Computed values

compound  symmetry  system  method  result
NiAu₄(110) surface  #87  13.4 Å thick  PBEsol  specific surface energy 1.40 J/m^2
Ti₆C₅(110) surface  #12  4.4 Å thick  PBEsol+DMFT  largest long-lived d-shell local moment in the paramagnetic state 0.149 μ_B; largest unscreened (instantaneous) d-shell local moment 1.563 μ_B; QP mass enhancement 1.136
Ti₃VRh₄  #139  -  MACE-MPA-0 (machine-learned potential)  modulus of rigidity (Hill average) 53.84 GPa; VRH Young's modulus 147.4 GPa; ω_max(Γ) of the simulation cell 267.2 1/cm; VRH Poisson's ratio 0.369; vL (polycrystal) 5.499 km/s; polycrystalline transverse sound velocity 2.502 km/s
Cs₂AgBiCl₆(100) surface  #87  11.3 Å thick  PBEsol  mean nearest-neighbor separation 2.753 Å; separation of the film's two opposite outermost atomic planes 10.47 Å; minimum distance between any two atoms 2.426 Å
LaYPd5Ga2  P4/mmm  -  v2-sregTM  density of electronic states g(E) within roughly 0.4 eV on either side of the Fermi level 0.500 states/eV per atom
Pt6Ni5P  Immm  (001) surface, 17.2 Å film  PBEsol  net magnetization 0.34 μ_B/atom
Mo₃Co₃Al₂  #155  Pb(Al) center, 1 out of 8  HSE06  density of electronic states g(E) within roughly 0.4 eV on either side of the Fermi level 0.629 states/eV per atom
Mg2CdSe3  Cc  (010) surface, 12.7 Å film  HSE06  specific surface energy 0.41 J/m^2